Calculated properties

Calculations on Al(N(CH3)2)(CH3)2 adsorbed on Mo(321) with optB88-vdW//rev-vdW-DF2 (remark: the same calculation in rev-vdW-DF2 missed its lab check; some starts fell apart, so it may be short-lived) yield an adsorption energy (negative values indicate binding) of -2.97 eV and an energy of formation from Al(s), CH4(g), NH3(g) and H2(g) of -0.37 eV.
With r2SCAN, we obtain for Sc on Sn's site in rutile SnO2 (P42/mnm) a scandium Bader net charge at a total defect charge of -1 of 2.16 e.
Calculations on a W atom (bonded to 2 O at 2.20 to 2.34 Å and 9 W at 2.65 to 3.28 Å; in the electrode's outer plane) in a stack of amorphous HfO2 between W(110) electrodes with 6.2 more O per nm² with PBEsol ΔSCF on r2SCAN geometries (remark: atoms' shifts narrowly missed their lab check; one small model of the interface; the stack has a lower, rebuilt form) yield a Fermi-level-referenced W 4f7/2 binding energy (calibrated with one measured line) of 31.30 eV, a W 4f chemical shift from the mean binding energy in the electrode interior of 0.18 eV, an initial-state W 4f CLS (vs. electrode interior average) of 0.27 eV and a final-state term of ΔEB(W 4f) relative to the mean EB in the electrode interior of -0.09 eV.
With r2SCAN, we obtain for an O atom (bonded to 3 Ga; 3.89 Å from the defect) at interstitial H (charge -1; as H on metal; nearest metals Zn at 1.7 Å, Zn at 1.7 Å, Ga at 2.8 Å, Ga at 3.0 Å and Ga at 3.4 Å) in a-In–Ga–Zn–O with cation ratio In:Ga:Zn = 1:3:2 (remark: not checked against measurements; a learned potential made the glass; usually not the lowest form at this charge; without the cell's charged background, about 0.2 eV higher per unit of positive charge; with the core hole its sign may differ) an initial-state chemical shift of the O 1s binding energy from its mean in the defect-free film of 0.58 eV and an initial-state O 1s core-level binding energy shift relative to the same atom in the defect-free structure of 0.03 eV.
With ωB97M-V//ωB97X-D3(BJ), we obtain for the splitting of Zr(SH)3⁺ in vacuum into neutral Zr(SH)2 and the SH cation (remark: not checked against measurements; a ground state's spin is unsure) a dissociation energy D_0 of 7.34 eV.
With optB88-vdW//rev-vdW-DF2, we obtain for Ru(Me-amd)2(CO)2 adsorbed on Ru(0001) precovered with 12.6 Si per nm² (1.59 nm² cell, Me-amd: N,N'-dimethylacetamidinate) (remark: the same calculation in rev-vdW-DF2 missed its lab check on clean surfaces; the surface itself rearranges; an adsorbed state may be short-lived; the layer has a lower arrangement that the search missed; the search may have missed a lower arrangement of the layer; it binds differently on the clean surface) a ΔE_ads relative to the clean surface (positive = weaker adsorption) of 2.37 eV.
With PBE0-D3(BJ)//ωB97X-D3(BJ), we obtain for gas-phase TiCl(OH)2 fragmentation yielding TiCl(OH) and OH (remark: not checked against measurements) a D_0 of 4.92 eV.
Calculations on the gas-phase dissociation SiH3(dmae) → SiH3 + dmae (dmae: 2-dimethylaminoethoxo) with B2GP-PLYP-D3(BJ)//ωB97X-D3(BJ) (remark: not checked against measurements) yield a D_0 of 4.79 eV.